Calculated properties

| Compound | System | Theory | Remark | ¹⁷O C_Q [MHz] |
|---|---|---|---|---|
| low-density amorphous structure of InGaZnO4 at 4.75 grams per cubic centimetre | O atom (bonded to 1 In and 2 Ga; 2.78 Å from the defect) at an O vacancy holding one H (charge +1; as H on metal; the missing O was bonded to 1 Ga and 3 Zn; nearest metals Ga at 1.7 Å, Zn at 2.0 Å, Zn at 2.3 Å, Zn at 2.6 Å and Ga at 3.8 Å) | LAK on r2SCAN geometries | such values missed their lab check; a learned potential made the glass | 3.89 |
| a-InGaZnO (In:Ga:Zn = 2:1:2) | O atom (bonded to 1 Ga and 3 Zn; 2.95 Å from the defect) at an O vacancy holding one H (charge +1; as H on metal; the missing O was bonded to 1 In, 1 Ga and 2 Zn; nearest metals Zn at 2.0 Å, Zn at 2.0 Å, Ga at 2.2 Å, In at 2.9 Å and Zn at 3.1 Å) | HSE06 on r2SCAN geometries | such values missed their lab check; a learned potential made the glass; includes a lasting rearrangement of the glass | -2.52 |